Crystal	Case	Functional	Remark	Result
reaction Ru(CH2CHCHCH2)(PhEt)* → Ru(CH2CHCHCH2)* + PhEt* on Ru(10-15) precovered with 11.8 H per nm²	1.69 nm² cell, PhEt: ethylbenzene	RPBE//rev-vdW-DF2	-	Ea,app (from the gas-phase reactant) 0.19 eV
the reaction MoO2Br2* → MoO2Br* + Br* on Mo(110) precovered with 14.3 Al per nm²	1.12 nm² cell	RPBE//rev-vdW-DF2	-	Ea,app (from the gas-phase reactant) -1.92 eV; ΔEa,app (covered − clean), with gas-phase reference states 1.15 eV
reaction Ir(C2H4)2(Cp)* → Ir(C2H4)(Cp)* + C2H4* on Ir(211) precovered with 7.7 CO per nm²	1.82 nm² surface supercell	rev-vdW-DF2	this method missed its lab check on clean surfaces' barriers; any barrier to entering the layer is left out	Ea,app (from the gas-phase reactant) -1.66 eV
the reaction CH3CH2I* → C2H5* + I* on Rh(111) precovered with 3.0 PF3 per nm²	1.01 nm² cell	RPBE//rev-vdW-DF2	any barrier to entering the layer is left out	Ea,app (from the gas-phase reactant) 0.70 eV